First-principles data

rev-vdW-DF2 predicts that an ordered monolayer of the amine C8H19N (R-NH2 → RNH2*, R = octyl) on uncoated hexagonal La₂O₃ (0001) (packing density 4.99 molecules/nm², 2 per supercell) (remark: this kind of calculation missed its lab check) has a coating thickness t (highest atom of the surface before coating to highest atom of the monolayer, H ignored) of 9.8 angstrom.
rev-vdW-DF2 gives an ordered monolayer of the alkyne C10H18 (R-C≡CH → RCC* + ½ H2, R = octyl) on pristine Ni(111) (packing density 4.81 molecules/nm², 1 per supercell) (remark: this kind of calculation missed its lab check) a coating thickness t (highest atom of the surface before coating to highest atom of the monolayer, H ignored) of 10.9 angstrom.
rev-vdW-DF2 predicts that an ordered monolayer of the thiol C10H5F17S (R-SH → RS* + H*, R = 1H,1H,2H,2H-perfluorodecyl, H* on a surface anion) on bare MgO(100) (3.25 molecules per nm², 2 per cell) (remark: this kind of calculation missed its lab check; protons moved, so the layer isn't quite the equation's product) has a coating thickness t (highest atom of the surface before coating to highest atom of the monolayer, H ignored) of 14.1 angstrom.
rev-vdW-DF2 gives an ordered monolayer of the silanetriol C11H27NO3Si (O-H* + R-Si(OH)3 → O-Si(OH)2R* + H2O, R = 11-aminoundecyl) on 4H-SiC(0001), with one OH on each top Si atom (4.88 molecules per nm², 2 per cell) (remark: this kind of calculation missed its lab check; on the hexagonally stacked one of this polytype's two terraces; the silanes aren't cross-linked) a coating thickness t (highest atom of the surface before coating to highest atom of the monolayer, H ignored) of 15.7 angstrom.
rev-vdW-DF2 predicts that an ordered monolayer of the phosphonic acid C11H23O3P (R-PO(OH)2 → RPO3H* + ½ H2, R = undec-10-enyl) on pristine Rh(111) (packing density 3.22 molecules/nm², 1 per supercell) (remark: this kind of calculation missed its lab check) has a coating thickness t (highest atom of the surface before coating to highest atom of the monolayer, H ignored) of 11.4 angstrom.
rev-vdW-DF2 predicts that an ordered monolayer of the amine C4H11N (R-NH2 → RNH2*, R = butyl) on pristine Pt(111) (packing density 4.28 molecules/nm², 2 per supercell) (remark: this kind of calculation missed its lab check) has a coating thickness t (highest atom of the surface before coating to highest atom of the monolayer, H ignored) of 6.4 angstrom.
rev-vdW-DF2 gives an ordered monolayer of the phosphonic acid C6H2F5O3P (R-PO(OH)2 → RPO3H* + ½ H2, R = pentafluorophenyl) on pristine Cu(100) (packing density 3.94 molecules/nm², 2 per supercell) (remark: this kind of calculation missed its lab check) a coating thickness t (highest atom of the surface before coating to highest atom of the monolayer, H ignored) of 8.3 angstrom.
rev-vdW-DF2 gives an ordered monolayer of the alkyne C12H5F17 (R-C≡CH → RCC* + ½ H2, R = 1H,1H,2H,2H-perfluorodecyl) on pristine Al(111) (packing density 2.42 molecules/nm², 1 per supercell) (remark: this kind of calculation missed its lab check) a coating thickness t (highest atom of the surface before coating to highest atom of the monolayer, H ignored) of 10.8 angstrom.